- ordered Ta0.8Nb0.2C, thin film exposing the (001) face, about 9 Å thick, with Hf for the outermost Ta: r2SCAN density of states within about 0.2 eV of the Fermi level 0.175 states/eV per atom
- rhombohedral Pt2CoRh (R-3m, no. 166): LDA density of states within about 0.2 eV of the Fermi level 1.463 states/eV per atom, mean Fermi velocity 3.359 10⁵ m/s, spin polarisation near the Fermi level -7.23 %, largest spin moment on one atom 1.764 μB
- hexagonal Pd3Ti3Ge2Si(10-10) (P-62m, no. 189), 11.3 Å film: HSE06 density of states within about 0.2 eV of the Fermi level 0.430 states/eV per atom
- tetragonal Pt2Fe3(101) (I4/mmm, no. 139), 7.9 Å film: r2SCAN density of states within about 0.2 eV of the Fermi level 0.706 states/eV per atom, spin polarisation near the Fermi level -57.47 %, largest spin moment on one atom 3.358 μB
- IrRhNi2Al4, (11-20) film, about 8 Å thick ({110} on the underlying cubic axes): r2SCAN density of states within about 0.2 eV of the Fermi level 0.375 states/eV per atom
- rhombohedral Pd(0001) (R-3m, no. 166), 20.4 Å film: rVV10 density of states within about 0.2 eV of the Fermi level 2.316 states/eV per atom
- Rh2Pt (I4/mmm), (100) surface, 8.1 Å film: r2SCAN+SOC density of states within about 0.2 eV of the Fermi level 1.650 states/eV per atom
- rhombohedral FePtO2 (R-3m, no. 166): PBEsol density of states within about 0.2 eV of the Fermi level 0.884 states/eV per atom, mean Fermi velocity 2.224 10⁵ m/s, spin polarisation near the Fermi level -84.67 %, largest spin moment on one atom 0.905 μB
- monoclinic Mo3Ta5(010) (C2/m, no. 12), 8.0 Å film: PBEsol density of states within about 0.2 eV of the Fermi level 1.085 states/eV per atom
- tetragonal SnV (I4/mmm, no. 139): HSE06 density of states within about 0.2 eV of the Fermi level 0.422 states/eV per atom, mean Fermi velocity 5.159 10⁵ m/s
- Pd3Au2In2Sn (R3m), (11-20) surface, 4.4 Å film: PBEsol (remark: doubtful) density of states within about 0.2 eV of the Fermi level 0.587 states/eV per atom
- CaPtAl (P-62m), (10-10) surface, 17.8 Å film: r2SCAN (remark: doubtful) density of states within about 0.2 eV of the Fermi level 0.392 states/eV per atom
- rhombohedral RhIr4 (R-3m, no. 166): mBEEF density of states within about 0.2 eV of the Fermi level 0.959 states/eV per atom
- La3GeS2 (P-3m1), (11-20) surface, 6.4 Å film: r2SCAN density of states within about 0.2 eV of the Fermi level 0.702 states/eV per atom
- MnAlSi (P4/nmm): LDA density of states within about 0.2 eV of the Fermi level 0.669 states/eV per atom, spin polarisation near the Fermi level -50.67 %, largest spin moment on one atom 1.440 μB
- tetragonal TaTi(101) (P4/mmm, no. 123), 10.3 Å film: HSE03 density of states within about 0.2 eV of the Fermi level 1.202 states/eV per atom
- PdYBC, thin film exposing the (100) face, about 9 Å thick (on the ordered crystal's own axes): r2SCAN density of states within about 0.2 eV of the Fermi level 0.210 states/eV per atom
- orthorhombic Nb3HfCN2 (Imm2, no. 44): LDA density of states within about 0.2 eV of the Fermi level 0.451 states/eV per atom
- Nb3Ir4Zn (P4/mmm): SOGGA density of states within about 0.2 eV of the Fermi level 0.811 states/eV per atom
- rhombohedral Al4GaAg2(11-20) (R-3m, no. 166), 6.0 Å film: r2SCAN density of states within about 0.2 eV of the Fermi level 0.286 states/eV per atom
- cubic AlCuGe(110) (F-43m, no. 216), 6.1 Å film: r2SCAN+D3(BJ)-ATM+SOC density of states within about 0.2 eV of the Fermi level 0.430 states/eV per atom
- IrPtGe2 (P21/m), (001) surface, 6.2 Å film: r2SCAN+SOC density of states within about 0.2 eV of the Fermi level 0.394 states/eV per atom
- tetragonal Ta8Ti (I4/mmm, no. 139): r2SCAN density of states within about 0.2 eV of the Fermi level 1.469 states/eV per atom
- rhombohedral Al2CuTi(11-20) (R-3m, no. 166), 5.6 Å film: r2SCAN+D3(BJ) density of states within about 0.2 eV of the Fermi level 0.658 states/eV per atom
- In2Sn7 (P-31m): PBEsol density of states within about 0.2 eV of the Fermi level 0.459 states/eV per atom
- VNi2Zn (P4/mmm), (110) surface, 9.0 Å film: LDA density of states within about 0.2 eV of the Fermi level 0.775 states/eV per atom
- θ-Ga2Cu (P4/mmm, no. 123): PBEsol density of states within about 0.2 eV of the Fermi level 0.249 states/eV per atom, mean Fermi velocity 11.33 10⁵ m/s
- orthorhombic CoTiP(010) (Pnma, no. 62), 3.5 Å film: LDA density of states within about 0.2 eV of the Fermi level 1.036 states/eV per atom
- Y2Au2Sn (P42/mnm), (100) surface, 11.7 Å film: PBEsol (remark: doubtful) density of states within about 0.2 eV of the Fermi level 0.620 states/eV per atom
- Ni3AuSn6 (R-3m): r2SCAN density of states within about 0.2 eV of the Fermi level 0.349 states/eV per atom
- monoclinic Al3Cu7(100) (C2/m, no. 12), 19.2 Å film: PBEsol density of states within about 0.2 eV of the Fermi level 0.309 states/eV per atom
- tetragonal MoW2Ge2Si4 (I4mm, no. 107): r2SCAN+SOC density of states within about 0.2 eV of the Fermi level 0.088 states/eV per atom